formula, case, theory, remark, total ionisation cross section σ_ion for 8 eV electrons [Å²], total ionisation cross section σ_ion for 10 eV electrons [Å²], total ionisation cross section σ_ion for 12 eV electrons [Å²], total ionisation cross section σ_ion for 15 eV electrons [Å²], total ionisation cross section σ_ion for 20 eV electrons [Å²], total ionisation cross section σ_ion for 30 eV electrons [Å²]
gaseous SnCp2, name: bis(cyclopentadienyl)tin, binary-encounter-Bethe (BEB) theory on Hartree-Fock orbitals with an ωB97M-V threshold, not checked against measurements, 0.0272, 1.41, 3.52, 6.34, 11.7, 19.6